HISS predicts that vanadium (V, which isn't a vacancy) on Ti's site in rutile TiO2 (P42/mnm) (net spin 1 μB at charge 0 and 2 μB at charge -1) (remark: depends on the cell's size; the host also self-traps holes; such values missed their lab check) has an emission linewidth at 0 K for hole capture by the -1 charge state of 0.49 eV. HSE06 ΔSCF on r2SCAN+rVV10 geometries predicts that a Cl atom (bonded to Al, and to 2 Hf of the surface; Cl-Al 2.26 Å, Cl-surface Hf 2.63 to 3.06 Å) of intact adsorbed AlCl3 on clean m-HfO2(001) (surface coverage 0.95 nm⁻²) (remark: its lab check passed, but had no case like this; the surface is metastable, as it has a lower form; at best metastable, as a reacted form is lower) has a BE(Cl 2p3/2) relative to E_vac of the surface prior to adsorption (single-line experimental calibration) of 204.48 eV. rev-vdW-DF2 gives the elementary step CH3CH2I(ads) → C2H5(ads) + I(ads) on Mo(110) at a toluene precoverage of 1.1 nm⁻² (1.75 nm² surface supercell) (remark: this method missed its lab check on clean surfaces' barriers; further bonds break past the saddle) an activation energy from the adsorbed reactant of 0.12 eV and a reverse activation barrier from the separately adsorbed products of 2.23 eV. r2SCAN+rVV10 predicts that a C atom (bonded to H, 2 C and Co; one of 5 alike) of intact adsorbed CoCp(CO)2 on bare β-Si3N4(0001) (coverage 0.67 per nm²) (remark: the surface is metastable, as it has a lower form) has a r(C-H) of 1.08 Å, an interatomic distance between bonded C atoms of 1.43 Å, a r(C-Co) of 2.07 Å and a vertical distance above the highest heavy atom of the adsorbate-free surface of 3.0 Å.